Simulation summary

r2SCAN+D3(BJ)-ATM run on Ga6P5As (C2) finished: harmonic average of the effective mass of holes over crystal directions = 0.215 m0
HSE06 run on antiperovskite La₃AlN, Ge at the Al position (GeAl), 1 out of 8 finished: DOS near E_F (about ±0.4 eV) = 0.404 states/eV per atom
HSE06 run on MgY2Sc (P4mm), (110) surface, 14.9 Å film finished: work function = 3.15 eV
HSE06 run on Pt (I4/mmm, No. 139), Au at a substitutional site (AuPt), 1 out of 32 (remark: doubtful: it includes the strain energy of another functional's geometry) finished: substitutional energy = 0.45 eV
PBEsol run on AuSbTe (110) (C2/c, No. 15), 12.6 Å thick layer finished: ionization energy = 4.62 eV
PBEsol run on BaSc₂As₂ (100) (I4/mmm, No. 139), 6.6 Å thick layer finished: surface energy per unit area = 1.09 J/m²
r2SCAN run on scheelite-type HfGeO₄, Mn at the Hf position (MnHf), 1 out of 4 finished: calculated widest band gap in the vicinity of the Fermi level = 1.377 eV, calculated electronic gap between occupied and empty levels = 1.377 eV
LAK run on CsCl-type LaIn finished: atomic volume = 33.3 Å³ per atom
PBEsol run on ErGa (Cmcm, No. 63) finished: atomic volume = 23.6 Å³ per atom
r2SCAN run on Au₈AgIn₂ (Immm, No. 71) finished: DOS near E_F (about ±0.4 eV) = 0.312 states/eV per atom
LDA run on Ga₄BNP₄ (Cm, No. 8), neutral vacancy on the P sublattice (VP) (site 1 of 4), supercell size: 30 atoms (remark: doubtful: the moment doesn't fit the electron count, so bands are partly filled on this k-mesh) finished: calculated widest band gap in the vicinity of the Fermi level = 0.211 eV, calculated electronic gap between occupied and empty levels = 0.000 eV
HSE06 run on TaRh₄Al₅ (110) (P4/mmm, No. 123), 8.3 Å thick layer finished: work function = 4.57 eV
HSE06 run on Fe₃Ir, (100) thin film, t_film ≈ 8 Å, surface ∥ parent {0001}_hex, Ru replacing the outermost Fe (remark: doubtful) finished: work function = 5.20 eV
r2SCAN+rVV10 run on IrCo₃Si₂ (Pmc2₁, No. 26), neutral Si-on-Ir antisite (SiIr), 24-atom supercell, referenced to the pure elements (remark: doubtful: it includes the strain energy of another functional's geometry) finished: defect formation energy = 1.20 eV
MACE-MPA-0 (machine-learned potential) run on TiNb₂Ga₄ (I4/mmm, No. 139) finished: lowest zone-center optical phonon frequency (negative if imaginary) = -94.39 cm-1
r2SCAN run on KI (Fm-3m) finished: Hill-averaged shear modulus G_H = 6.65 GPa, Young's modulus (Voigt–Reuss–Hill average) = 16.92 GPa, c11 = 30.42 GPa, c12 = 3.40 GPa, c44 = 3.96 GPa, Poisson's ratio from the Hill-averaged bulk and shear moduli = 0.273; vs experimental value: shear modulus = 5.9 GPa (298 K, Hill average of single-crystal elastic constants, ultrasonic), Young's modulus = 14 GPa, C11 = 27 GPa (NaCl type, single crystal), C12 = 4.5 GPa (cubic, single crystal, 300 K), C44 = 3.7 GPa (cubic, single crystal, 298 K), Poisson's ratio = 0.289 (rock salt, single crystal, 295 K, Hill average of single-crystal constants, ultrasonic pulse)
PBEsol run on YPdGa2Al4 (P4/mmm), neutral Pd vacancy, 32-atom cell, from the pure elements finished: defect formation energy = 3.13 eV
r2SCAN run on ScAlN2 (P3m1) finished: cell parameter a = 3.305 Å, cell length c = 10.47 Å
GAM run on CoPt₃Ni₂ (010) (Cmmm, No. 65), 11.4 Å thick layer finished: DOS near E_F (about ±0.2 eV) = 1.309 states/eV per atom, spin polarization near E_F = -69.54 %, maximum local spin moment = 2.181 μB
HSE06 run on Sr₄In₂Ga (101̄1) (R3̄m, No. 166), 9.5 Å thick layer finished: calculated E_gap = 0.00 eV
LDA run on Zr₅Sb₃ (P6₃/mcm, No. 193), neutral vacancy on the Zr sublattice (VZr) (5-fold site), supercell size: 32 atoms finished: DOS near E_F (about ±0.4 eV) = 0.759 states/eV per atom
MS1 run on Ba₃LaIn₄ (P4/mmm, No. 123) finished: calculated E_gap = 0.00 eV
rMS-RPBEl run on ZrRuAu₂ (P4/mmm, No. 123), neutral vacancy on the Zr sublattice (VZr), supercell size: 32 atoms (remark: doubtful) finished: DOS near E_F (about ±0.4 eV) = 0.582 states/eV per atom
HSE06 run on CuIn₄ (P4/nbm, No. 125) finished: calculated E_gap = 0.00 eV
r2SCAN run on FeIr₄Co₃ (I4/mmm, No. 139), neutral Fe-on-Ir antisite (FeIr), supercell size: 32 atoms (remark: doubtful) finished: M_tot per cell = 49.26 μB
PBEsol run on ZnTiO₃ (010) (Cmc2₁, No. 36), 6.8 Å thick layer finished: CBM depth below vacuum = 4.20 eV
PET-OMat-S (machine-learned potential) run on Mg₃IrZn₈ (P3m1, No. 156), neutral Zn-on-Mg antisite (ZnMg) (next to 3 Ir, 1 Mg and 12 Zn), 36-atom supercell, referenced to the pure elements finished: defect formation energy = 0.88 eV
PET-OMat-S (machine-learned potential) run on SrAl₂ (P6/mmm, No. 191) finished: ΔE_f = -0.22 eV/atom
PBEsol+SOC run on MgTaRh₂ (110) (P4/mmm, No. 123), 8.6 Å thick layer finished: DOS near E_F (about ±0.2 eV) = 0.597 states/eV per atom
TM run on MgHg₂Te₃ (100) (Cmc2₁, No. 36), 20.6 Å thick layer (remark: doubtful: it includes the strain energy of another functional's geometry) finished: surface energy per unit area = 0.15 J/m²
BLYP run on ordered In₀.₅Ga₀.₃₇₅Al₀.₁₂₅P (Pm, No. 6), neutral vacancy on the In sublattice (VIn) (site 1 of 4), supercell size: 32 atoms finished: maximum local spin moment = 0.296 μB
PBEsol run on ordered Cs₀.₇₅Na₀.₂₅Te (010) (Immm, No. 71), 12.9 Å thick layer finished: ionization energy = 3.07 eV